First-principles data

We ran r2SCAN-D4//ωB97X-D3(BJ) on the gas-phase dissociative ionization e⁻ + ZnH(vinyl) → ZnH + C2H3⁺ + 2 e⁻ (remark: not checked against measurements) and found that its thermochemical threshold at 0 K is 11.96 eV.